Computed values

MgZn3Se4 (P-43m), Sn on Se's site, an ordered alloy / DD-RSH-CAM (remark: this charge state isn't settled) / r_min(Sn–Se), charge state q = +4: 2.67 Å / displacement of Sn from the lattice site in charge state +4: 1.72 Å / r_min(Sn–Se), charge state q = +3: 2.78 Å / displacement of Sn from the lattice site in charge state +3: 1.42 Å / r_min(Sn–Zn), charge state q = +2: 2.68 Å / displacement of Sn from the lattice site in charge state +2: 1.08 Å